Simulation summary

- Ir(111) (clean surface), C atom (in C2H5; bonded to 3 H and C; one of 2 alike) of reacted GaEt3 (split into C2H5Ga (on Ir) and 2 × C2H5 (on Ir)), θ = 0.98 nm⁻²: RPBE ΔSCF on r2SCAN+rVV10 geometries (remark: not checked against measurements; other products may be lower) ΔBE (C 1s, adsorbate-free surface WF added) vs. C bonded to 3 H and C in TEGa gas -1.19 eV
- silanol-terminated SiO2 (α-cristobalite, (101) face) with 4.9 single ≡Si–OH sites per nm², C atom (in C6H21HfN3O4Ta; bonded to 3 H and N; one of 6 alike) of the adsorbed product of the step Ta-O-H* + Hf(NMe2)4 → Ta-O-Hf(NMe2)3* + HNMe2 (earlier: TaCl5 binds at O-H and loses Cl as HCl, then H2O replaces the grafted group's Cl with OH, releasing HCl (four times)), θ = 0.61 nm⁻²: PBEsol ΔSCF on r2SCAN+rVV10 geometries (remark: not checked against measurements; the product may have lower forms) core-level C 1s binding-energy shift relative to C bonded to 3 H and N in gaseous Hf(NMe2)4, a mean over 8 such atoms -0.37 eV
- hydroxylated m-ZrO2(-111) at a bridging OH coverage of 4.5 nm⁻², C atom (bonded to 3 H and C; one of 3 alike) of intact adsorbed dicobalt hexacarbonyl tert-butylacetylene, θ = 0.75 nm⁻²: HSE06 ΔSCF on r2SCAN+rVV10 geometries (remark: not checked against measurements; at best metastable, as a reacted form is lower; less sure, as electrons probably drifted into a level that the hole pulls down) core-level C 1s binding-energy shift (relative to C bonded to 3 H and C in gaseous CCTBA) -0.74 eV
- am-Al2O3 with a surface OH concentration of 7.2 per nm², C atom (bonded to 3 F and C; one of 2 alike) of intact adsorbed hexafluoroacetylacetone (enol), θ = 0.90 nm⁻²: r2SCAN ΔSCF on r2SCAN+rVV10 geometries (remark: not checked against measurements; one small patch, and a learned potential made the glass; the surface is metastable, as it has a lower form; less sure, as electrons probably drifted into a level that the hole pulls down) core-level C 1s binding-energy shift relative to C bonded to 3 F and C in gaseous Hhfac, a mean over 2 such atoms -0.98 eV, final-state (screening) part of the C 1s shift (relative to C bonded to 3 F and C in gaseous Hhfac, a mean over 2 such atoms) -0.78 eV
- am-HfO2 with a surface OH concentration of 6.7 per nm², C atom (in C6H17HfN2O; bonded to 2 H, N and C; 1.1 Å below the adsorbate-free surface's top heavy atom) of the adsorbed product of the step O-Hf(NEtMe)3* + H2O → O-Hf(NEtMe)2(OH)* + HNEtMe (earlier: Hf(NEtMe)4 binds at O-H and loses NEtMe as HNEtMe), θ = 0.84 nm⁻²: r2SCAN ΔSCF on r2SCAN+rVV10 geometries (remark: not checked against measurements; one small patch, and a learned potential made the glass; the product may have lower forms) shift in C 1s core binding energy relative to carbon attached to 2 H, N and another C in Hf(NMeEt)4 gas -1.19 eV, initial-state effect on the C 1s BE shift, referenced to C with 2 H, N and C neighbours in gas-phase tetrakis(ethylmethylamido)hafnium 0.01 eV, screening contribution to the C 1s binding-energy shift relative to gas-phase tetrakis(ethylmethylamido)hafnium (C bonded to 2 H, N and C) -1.20 eV
- Mo(110) (clean surface), C atom (bonded to H and 2 C, and to Mo of the surface; C-C 1.43 to 1.45 Å, C-surface Mo 2.20 Å; one of 2 alike) of intact adsorbed pyridine, θ = 0.89 nm⁻²: r2SCAN ΔSCF on r2SCAN+rVV10 geometries (remark: not checked against measurements) core-level C 1s binding-energy shift (relative to C bonded to H and 2 C in gaseous pyridine, the lower in binding energy of 2 such, after adding the adsorbate-free surface's work function) -2.09 eV, initial-state part of the C 1s shift (relative to C bonded to H and 2 C in gaseous pyridine, the lower in binding energy of 2 such, after adding the adsorbate-free surface's work function) 0.90 eV, final-state (screening) part of the C 1s shift (relative to C bonded to H and 2 C in gaseous pyridine, the lower in binding energy of 2 such, after adding the adsorbate-free surface's work function) -2.99 eV
- F-terminated Si(100)-(2×1) (one F per dimer atom), C atom (bonded to H, 2 C and Zr; one of 5 alike) of intact adsorbed ZrCp(NMe2)3, θ = 0.85 nm⁻²: PBEsol ΔSCF on r2SCAN+rVV10 geometries (remark: not checked against measurements; at best metastable, as a reacted form is lower) C 1s ΔBE relative to C bonded to H, 2 C and Zr in gaseous CpZr(NMe2)3 0.84 eV
- clean RuAl(110) surface, C atom (bonded to H, 2 C and Ru; one of 3 alike) of intact adsorbed (2,4-dimethylpentadienyl)(ethylcyclopentadienyl)ruthenium, θ = 1.00 nm⁻²: r2SCAN ΔSCF on r2SCAN+rVV10 geometries (remark: not checked against measurements; partly dissociated, with a bond stretched by over 18%) core-level C 1s binding-energy shift (relative to C bonded to H, 2 C and Ru in gaseous Ru(EtCp)(dmpd), a mean over 3 such atoms, after adding the adsorbate-free surface's work function) -0.46 eV, initial-state part of the C 1s shift (relative to C bonded to H, 2 C and Ru in gaseous Ru(EtCp)(dmpd), a mean over 3 such atoms, after adding the adsorbate-free surface's work function) 1.88 eV, final-state (screening) part of the C 1s shift (relative to C bonded to H, 2 C and Ru in gaseous Ru(EtCp)(dmpd), a mean over 3 such atoms, after adding the adsorbate-free surface's work function) -2.34 eV
- surface-hydroxylated bixbyite-structured In2O3(111) bearing 3.4 bridge-bonded OH per nm², C atom (in C9H17N2Zr; bonded to 3 H and N; 1.8 Å above the adsorbate-free surface's top heavy atom; one of 3 alike) of the adsorbed product of the step O-H* + ZrCp(NMe2)3 → O-Zr(C5H5)(NMe2)2* + HNMe2, θ = 0.56 nm⁻²: PBEsol ΔSCF on r2SCAN+rVV10 geometries (remark: not checked against measurements; the product may have lower forms) C 1s XPS peak shift on the binding-energy scale, referenced to the C site bonded to 3 H and N in the gas-phase ZrCp(NMe2)3 precursor -0.98 eV
- (2×2)-O/Ru(0001) (0.25 ML, hcp hollow), C atom (bonded to 3 H and Pt; C-Pt 2.12 Å) of intact adsorbed Pt(MeCp)Me3, θ = 0.99 nm⁻²: PBEsol ΔSCF on r2SCAN+rVV10 geometries (remark: not checked against measurements; partly dissociated, with a bond stretched by over 18%) C 1s XPS chemical shift vs. C bonded to 3 H and Pt in gas-phase (MeCp)PtMe3 (adsorbate-free surface work function added) -0.86 eV
- bare NiSi(010), in the setting Pnma, whose b is the shortest axis, C atom (bonded to 3 H and N; one of 6 alike) of intact adsorbed HfCp(NMe2)3, coverage 0.44 per nm²: r2SCAN ΔSCF on r2SCAN+rVV10 geometries (remark: not checked against measurements; the thin slab distorts; the surface is metastable, as it has a lower form) work-function-corrected C 1s BE shift (adsorbate-free surface Φ added) relative to C coordinated to 3 H and one N in tris(dimethylamino)cyclopentadienylhafnium vapor -0.24 eV, initial-state part of the C 1s shift (relative to C bonded to 3 H and N in gaseous HfCp(NMe2)3, after adding the adsorbate-free surface's work function) 1.61 eV, final-state (screening) part of the C 1s shift (relative to C bonded to 3 H and N in gaseous HfCp(NMe2)3, after adding the adsorbate-free surface's work function) -1.85 eV
- 4H-silicon carbide (P6_3mc), C_Si–Sc_Si center, 4H polytype, charge -1, on the Si site with 4 C at 1.88 to 1.89 Å, atom: C with 3 Si at 1.82 to 1.83 Å and 1 Sc at 2.12 Å, 2.1 Å from the defect: HSE06 ΔSCF on r2SCAN geometries (remark: such values missed their lab check) C 1s core-level shift relative to the same site in the perfect crystal -1.44 eV, C 1s core-level binding energy shift relative to the average over C sites in the perfect crystal -1.47 eV
- bare W(110), C atom (bonded to 3 H and N; one of 8 alike) of intact adsorbed Ti(NMe2)4, coverage 0.88 per nm²: r2SCAN ΔSCF on r2SCAN+rVV10 geometries (remark: not checked against measurements; at best metastable, as a reacted form is lower; the hole is probably overscreened in this small cell; a charge-transfer final state, so the main line may lie higher) core-level C 1s binding-energy shift (relative to C bonded to 3 H and N in gaseous Ti(NMe2)4, a mean over 8 such atoms, after adding the adsorbate-free surface's work function) 0.26 eV, final-state (screening) part of the C 1s shift (relative to C bonded to 3 H and N in gaseous Ti(NMe2)4, a mean over 8 such atoms, after adding the adsorbate-free surface's work function) -1.55 eV
- SiO2/4H-SiC(1-100) stack, C atom (bonded to 1 O at 1.52 Å and 3 Si at 1.89 to 1.93 Å; 2.1 Å from the defect's centre; 0.3 Å into the 4H-SiC from the interface) at interstitial H (charge +1; 1.3 Å into the amorphous SiO2 from the interface) in a stack: r2SCAN ΔSCF on HSE06 geometries (remark: atoms' shifts narrowly missed their lab check; one small model of the interface) C 1s XPS chemical shift from the mean binding energy in the defect-free 4H-SiC interior 2.77 eV
- Rh(111) (clean surface), C atom (in C4H10NSi; bonded to 2 H, N and C; one of 2 alike) of reacted SiH3(NEt2) (split into C4H10NSi (on Rh) and 3 × H (on Rh)), θ = 1.01 nm⁻²: r2SCAN ΔSCF on r2SCAN+rVV10 geometries (remark: not checked against measurements; other products may be lower; the hole is probably overscreened in this small cell) core-level C 1s binding-energy shift (relative to C bonded to 2 H, N and C in gaseous SiH3(NEt2), after adding the adsorbate-free surface's work function) -0.62 eV, final-state (screening) part of the C 1s shift (relative to C bonded to 2 H, N and C in gaseous SiH3(NEt2), after adding the adsorbate-free surface's work function) -1.67 eV